Computed values

cobalt ruthenium phosphide (CoRuP) (Pnma) by r2SCAN+rVV10 → density 9.18 g/cm³, cohesive energy 5.59 eV/atom, states at Fermi level 0.518 per eV per atom